a regular Si-Si bond near the interface of SiO2 on Si0.75Ge0.25(001) strained to Si, 1.6 Å into the Si0.75Ge0.25 from interface 1, total charge 0, reaction: Si-Si + H2 → Si-H + H-Si; RPBE (remark: one path at one site in one model; the reactants have a lower arrangement; not checked against measurements); energy of the initial state relative to the neutral site alone and H2 in the gas 1.07 eV
transition state of the gas-phase silylation Ir(MeCp)(cod) + SiH4 → Ir(SiH3)(cod) + MeCpH, singlet path, step 1 of 2; MeCpH: 1-methylcyclopentadiene, cod: 1,5-cyclooctadiene; ωB97X-D3(BJ); Ir-C distance (bond that the reaction breaks) 2.18 Å; Ir-C Mayer bond order (bond that the reaction breaks) 1.59; H-Si distance (bond that the reaction breaks) 1.50 Å; H-Si Mayer bond order (bond that the reaction breaks) 0.82; Ir-Si distance (bond that the reaction forms) 2.98 Å; Ir-Si Mayer bond order (bond that the reaction forms) 0.19
Ta(HN(CH3)2)(NH2) adsorbed on N-terminated ε-TaN(10-11); r2SCAN+rVV10//rev-vdW-DF2 (remark: the same calculation in rev-vdW-DF2 missed its lab check); formation energy (against Ta(s), CH4(g), NH3(g) and H2(g)) -0.31 eV
free pair of neutral arsenic and thallium atoms, lowest-energy electronic solution found, head-on encounter, energy as E_CM; scalar-relativistic ωB97M-V (remark: not checked against measurements); distance of closest approach (at 300 eV) 0.939 Å; distance of closest approach (at 1000 eV) 0.695 Å; distance of closest approach (at 3000 eV) 0.510 Å
gas-phase dissociative electron attachment e⁻ + MoCl3(OiPr) → MoCl3⁻ + OiPr; B2GP-PLYP-D3(BJ)//ωB97X-D3(BJ) (remark: not checked against measurements); thermochemical threshold energy at 0 K 1.24 eV
amorphous oxide with a metal composition of In:Ga:Zn = 2:1:1, Ga atom (neighbours O at 1.83, 1.86 and 1.95 Å; H at 1.57 Å; nearest metal In at 3.02 Å; 1.57 Å from the defect) at interstitial H (charge -1; as H on metal; nearest metals Ga at 1.6 Å, Zn at 2.4 Å, In at 2.7 Å, In at 3.3 Å and In at 3.3 Å); HSE06 on r2SCAN geometries (remark: such values missed their lab check; a learned potential made the glass; usually not the lowest form at this charge); quadrupole coupling C_Q of ⁷¹Ga -28.5 MHz; field-gradient asymmetry η 0.74
InGaZnO4 in the amorphous state, Ga atom (with a share of the trapped electrons; neighbours O at 1.87, 1.89 and 1.96 Å; nearest metal In at 2.63 Å; 1.69 Å from the defect) at an O vacancy (charge 0; the missing O was bonded to 2 In and 1 Ga; nearest metals Ga at 1.7 Å, In at 1.9 Å, In at 2.7 Å, In at 3.5 Å and In at 3.6 Å); HSE06 ΔSCF on r2SCAN geometries (remark: not checked against measurements; a learned potential made the glass); core-level Ga 2p binding-energy shift (relative to its element's mean in the defect-free film) -0.66 eV
(0001)-oriented β-Si3N4 covered by NH2 and NH species at respective areal densities of 6.0 and 6.0 per nm², etch step (*N)2(*NH)SiBr + HF(g) → (*N)2SiBrF···*NH2 (HF adding across the Si-N back bond (to *NH)), cell area 1.50 nm²; r2SCAN+rVV10 (remark: this method missed its lab check on barriers; a higher saddle may lie on the way; other bonds change too; the product isn't quite the equation's); reverse barrier 1.68 eV
free-standing rutile (P42/mnm) TiO2(001) slab with 10 cation layers, 2×2 cell, with 2 × (O replaced by 2 F) on each face per 84 Å² cell; r2SCAN on r2SCAN+rVV10 geometries (remark: not checked against measurements); surface energy (mean of both faces, relative to the crystal and free HF and H2O at 0 K) 0.56 J/m2; energy change from the bare film (per O replaced by 2 F, taking up HF and giving off H2O, negative if favorable) -2.280 eV; magnitude of the difference between its faces' vacuum levels 0.01 eV
amorphous In-Ga-Zn oxide (In:Ga:Zn = 5:1:6), Zn atom (bonded to 4 O; 2.53 Å from the defect) at interstitial H (charge -1; as a hydroxyl; nearest metals Zn at 2.4 Å, Zn at 2.5 Å, In at 2.7 Å, Zn at 2.9 Å and Zn at 3.3 Å); LAK on r2SCAN geometries (remark: such values missed their lab check; a learned potential made the glass; it may ionize in a larger cell; metals trap two of the electrons, and in HSE06 such forms are almost never as stable as charge +1); quadrupole coupling C_Q of ⁶⁷Zn -21.7 MHz
the aqueous cleavage of the Si-Ge bond of SiH2F-GeH3 (a cluster model of SiGe) by HF2⁻, 3 further explicit waters, etchant at 1 mol/L, associative path; LC-ωPBE-D3(BJ)/SMD//B3LYP-D4 (remark: this method missed its lab check); Gibbs energy of the reactant complex relative to the separated reactants (25 °C) 25.9 kJ/mol; Gibbs energy of the first intermediate relative to the separated reactants (adduct, 25 °C) 13.5 kJ/mol; Gibbs energy of the second transition state relative to the separated reactants (Si-Ge breaks, 25 °C) 67.6 kJ/mol; Gibbs energy of the second intermediate relative to the separated reactants (with the bond broken and a new group on the center, 25 °C) 64.0 kJ/mol; Gibbs energy of the third transition state relative to the separated reactants (Si-F forms and H transfer, 25 °C) 68.0 kJ/mol; Gibbs energy of the third intermediate relative to the separated reactants (with the bond broken and a new group on the center, 25 °C) 47.8 kJ/mol
Ru (single atom) / free-standing pristine 1L 1T-PtSe2; RPBE on r2SCAN+rVV10 geometries (remark: not checked against measurements; may not be converged); barrier to pass through the sheet from its deepest site 1.40 eV
Ca3Ir4Si4 (space group I-43m), r2SCAN structure; DFT (PBEsol); product ρλ of resistivity and mean free path (constant mean free path) 33.6 ×10⁻¹⁶ Ω m²
elementary step BH2Cl* + * → BH2* + Cl* on Rh(211); optB88-vdW//rev-vdW-DF2 (remark: the same calculation in rev-vdW-DF2 missed its lab check); activation barrier from the adsorbed reactant 0.22 eV; energy of the transition state relative to the gas-phase reactant -2.10 eV
the gas-phase dissociative ionization e⁻ + AlH2(NHMe) → AlH2⁺ + NHMe + 2 e⁻; ωB97M-V//ωB97X-D3(BJ) (remark: not checked against measurements); thermochemical threshold energy at 0 K 11.36 eV
bixbyite In2O3 (space group Ia-3), Al on In's site, charge +1, spin 1/2, on the In site with 6 O at a mean 2.19 Å, about C2 symmetry, nucleus: In with 6 O at 2.16 to 2.33 Å, 2.33 Å from the atom with the most spin, mean of 2 alike; hybrid DFT (HSE06) (remark: the isotropic part lacks core polarization); isotropic ¹¹⁵In hyperfine coupling a -37.5 MHz; axial ¹¹⁵In hyperfine coupling b (A∥ = a + 2b) -1.48 MHz
a-SiO2/a-InGaZnO4 stack (model 2), O atom (bonded to 1 H at 0.97 Å, 2 Zn at 1.99 to 2.02 Å and 1 In at 2.28 Å; bonded to the added H; 1.0 Å into the amorphous InGaZnO4 from the interface) at interstitial H (charge +1; 0.1 Å into the amorphous InGaZnO4 from the interface) in a stack; HSE06 ΔSCF (remark: atoms' shifts narrowly missed their lab check; one small model of the interface); core-level O 1s binding-energy shift (relative to the mean line inside the amorphous InGaZnO4 without the defect) 2.71 eV
amorphous oxide with a metal composition of In:Ga:Zn = 3:1:2, O atom (neighbours Zn at 1.96 Å (which has 4 O), In at 2.07 Å (5 O), In at 2.34 Å (6 O)), non-defective cell, melt-quench realization 3, spectrum broadened by 1 eV, photon energies calibrated using the experimental ZnO peak; r2SCAN with half a core hole (remark: not checked against measurements; a learned potential made the glass); peak cross-section of the O K-edge absorption (1st of 3 peaks) 0.78 Mb; peak cross-section of the O K-edge absorption (2nd of 3 peaks) 1.11 Mb; peak cross-section of the O K-edge absorption (3rd of 3 peaks) 0.50 Mb
Ru, Ti-vacancy complex, at the lowest point of the migration energy curve; RPBE (remark: a rival form or path lies close; the same calculation in PBEsol missed its lab check); relaxation volume -2.0 Å³
gas-phase dissociative electron attachment e⁻ + SiMe2(NCO) → SiMe2⁻ + NCO; PBE0-D3(BJ)//ωB97X-D3(BJ) (remark: not checked against measurements); thermochemical threshold energy at 0 K 3.70 eV
N2H4 on Mo(111); r2SCAN+rVV10//rev-vdW-DF2 (remark: the same calculation in rev-vdW-DF2 missed its lab check on binding energies); harmonic free energy of adsorption at 10 Pa (200 °C) -0.35 eV; harmonic free energy of adsorption at 10 Pa (300 °C) -0.10 eV; harmonic free energy of adsorption at 10 Pa (400 °C) 0.15 eV
a Ga dangling bond (backed by three As) with added H near the interface of HfO2 on GaAs(110), 0.9 Å into the GaAs from interface 2, the lower (110) face of GaAs against HfO2; hybrid DFT (HSE06) (remark: one site in one model; a lower structure may be missing; not checked against measurements); passivation reaction energy (negative if exothermic) exchanging atoms with H2 molecules (Fermi level at mid-gap of GaAs) -0.28 eV
process e⁻ + TiCl3(O2CH) → TiCl3⁻ + O2CH (DEA, gas phase); r2SCAN-D4//ωB97X-D3(BJ) (remark: not checked against measurements); thermochemical threshold energy at 0 K 2.19 eV
densified a-SiO2, one H2O molecule, at the transition state in the bottleneck of one simulation cell, within a ring of 6 Si and 6 O, centered 2.13 Å from the nearest atom of the unperturbed glass, shortest contact H···O 1.92 Å; r2SCAN+rVV10 (remark: the glass is a bond-switching model); harmonic wavenumber of the guest with the glass held still (highest mode) 3820 cm-1; harmonic wavenumber of the guest with the glass held still (2nd highest mode) 3660 cm-1; harmonic wavenumber of the guest with the glass held still (3rd highest mode) 1630 cm-1; harmonic wavenumber of the guest with the glass held still (4th highest mode) 630 cm-1; harmonic wavenumber of the guest with the glass held still (5th highest mode) 550 cm-1; harmonic wavenumber of the guest with the glass held still (6th highest mode) 460 cm-1